{"formula": "unsupported 6-cation-layer (111) slab cleaved from ferroelectric o-ZrO2 (Pca21)", "case": "polar along c, 1×2 in-plane supercell, 2 ion pairs adsorbed (OH⁻ on the positive side, H⁺ on the negative side), 2 substitutional yttrium on zirconium sites and 1 oxygen vacancy per 92 Å² supercell, dopants in the cation plane nearest the positive polar surface", "xc": "r2SCAN+rVV10", "remark": "not checked against measurements", "site-averaged yttrium effective coordination number": 5.95, "average bond length around yttrium [Å]": 2.311, "avg. Y partial charge (Bader) [e]": 2.27, "shortest Y–Y distance [Å]": 7.28, "minimum distance r_min from Y to the O vacancy site [Å]": 3.68, "mean per-bond change in bond vector at large distances from the dopants [Å]": 0.00}